regular Si atom (as a self-trapping site) near the interface of amorphous SiO2 on amorphous InGaZnO4 (model 2), at a depth of 5.5 Å in amorphous SiO$_2$ from interface 1, 4-fold coordinated by O; r2SCAN (remark: one site in one model; shallow levels aren't counted); stable charge across the gap of amorphous InGaZnO4: 0.00 e